## SrHfO<sub>3</sub> (Imma)
PW91 results
remark: doubtful: it includes the strain energy of another functional's geometry
relative energy E<sub>rel</sub> (reference: I4/mcm structure): -4.60 meV per atom

## YAH (YAlO<sub>3</sub>)
LDA results
remark: doubtful: it includes the strain energy of another functional's geometry
relative energy E<sub>rel</sub> (reference: I4/mcm structure): 79.05 meV per atom